The (151) surface of PrTl2 (space group Cmmm) was studied in DFT (r2SCAN), where its work function equals 3.27 eV.
Within r2SCANh, of the electrons alone, at long wavelengths, Ag2 Ca1 Se4 Si1 (space group #23) is found to have a birefringence of 0.268 and a refractive index of 2.516.
Within a fit to the RPA's screening (on r2SCAN's bands), O11 Te4 Tm2 (space group #15) is found to have an inverse range of the screening of 1.38 Å⁻¹.
Zr2Cd (space group I4/mmm) was studied in r2SCAN, from the optical spectrum, where its plasma energy of the free electrons equals 4.15 eV.
Within DFT (r2SCAN), the (310) surface plane of magnesium beryllium selenide (MgBe$_{2}$Se$_{3}$) (space group #36) is found to have a surface energy of 0.47 J/m².
Within DFT (r2SCAN), intermetallic MnRu$_{3}$ (space group #194) is found to have a density of 11.04 g/cm³, an energy above competing phases of 34 meV/atom, a cohesive energy of 5.55 eV/atom and a states at Fermi level of 0.70 per eV per atom.
Within the Bethe-Salpeter equation for an X-ray absorption spectrum (on r2SCAN's bands), Dy2O2(SO4) (space group C2/c) (remark: at one of O's 3 sites) is found to have a cross-section at the first peak of the O K edge by the Bethe-Salpeter equation of 2.57 Mb.
Within strained cells' levels (r2SCAN, without spin-orbit coupling), Al4 C2 S1 Se1 (space group #82) is found to have a holes' deformation potential of 2.3 eV.